DFT results

Compound & Symmetry & Case & Functional & Remark & Surface energy σ [J m⁻²] & experiment \\
\hline
orthorhombic PtSi (1 0 0) & - & 5.7 Å film & PET-OMAD-S (machine-learned potential) & - & 1.63 & - \\
m-Li2ZrO3 (0 1 0) & - & 9.1 Å film & r²SCAN & doubtful: it includes the strain energy of another functional's geometry & 2.52 & - \\
rutile HfO2 (0 0 1) & - & 6.4 Å film & PBEsol & doubtful: it includes the strain energy of another functional's geometry & 1.90 & - \\
Ta2NbGe6 (0 0 1) & #21 & 6.8 Å film & r²SCAN & doubtful: it includes the strain energy of another functional's geometry & 1.97 & - \\
IrPtGe2 (0 1 0) & #31 & 11.0 Å film & r²SCAN & doubtful: it includes the strain energy of another functional's geometry & 2.08 & - \\
L12 Ni3Ga (1 1 1) & - & 4.1 Å film & WC & doubtful: it includes the strain energy of another functional's geometry & 1.93 & - \\
cubic SrCl2 (1 1 0) & - & 7.3 Å film & PBEsol & - & 0.33 & - \\
HInO2 (1 0 0) & #31 & 4.9 Å film & PBE & doubtful: it includes the strain energy of another functional's geometry & 1.19 & - \\
rock-salt KH (0 0 1) & - & 5.6 Å film & PBEsol & - & 0.15 & - \\
Li2HCl (11-20) & #166 & 8.3 Å film & r²SCAN & - & 0.34 & - \\
HfTi2NbN4 (0 1 0) & #12 & 4.6 Å film & r²SCAN+SOC & doubtful: it includes the strain energy of another functional's geometry & 2.92 & - \\
In2CO & R3m & (11-20) surface, 7.4 Å film & PBE & - & 0.87 & - \\
FeCu3 (1 1 0) & #123 & 3.6 Å film & SevenNet-l3i5 (machine-learned potential) & - & 1.57 & - \\
ZnHgSSe (11-20) & #160 & 6.1 Å film & MACE-MPA-0+D3(BJ) (machine-learned potential) & - & 0.47 & - \\
Hg2AsI & R3m & (11-20) surface, 9.0 Å film & PBE+D3(BJ) & doubtful: it includes the strain energy of another functional's geometry & 0.20 & - \\
ordered TiGe0.5Si1.5 (0 1 0) & #13 & 8.3 Å film & WC & doubtful: it includes the strain energy of another functional's geometry & 1.65 & - \\
GaAlNAs (11-20) & #160 & 3.5 Å film & PBE & - & 0.11 & - \\
MgO & Fm-3m & (110) surface, 22.5 Å film & rigid-ion Morse (force field) & - & 2.02 & MgO (Fm-3m): mean surface energy 1.04 J/m² (powder, heat of solution) \\
ordered NiP0.5As0.5 (11-20) & #187 & 8.7 Å film & rVV10 & doubtful: it includes the strain energy of another functional's geometry & 1.08 & - \\
alpha-NiS (10-10) & - & 6.0 Å film & PBE & - & 0.34 & - \\
wurtzite GaP (11-20) & #186 & 7.8 Å film & MS2 & doubtful: it includes the strain energy of another functional's geometry & 0.76 & GaP (F-43m): surface energy 0.94 J/m² ((110) face, fracture energy, fracture experiments) \\
NiCuAl (0 1 0) & #8 & 6.8 Å film & PBE & - & 1.72 & - \\
RuIrSi2 (1 1 0) & #123 & 14.8 Å film & PET-OMAD-S (machine-learned potential) & - & 0.95 & - \\
scheelite-type HfGeO4 (0 0 1) & - & 10.5 Å film & PBE & doubtful: it includes the strain energy of another functional's geometry & 0.91 & - \\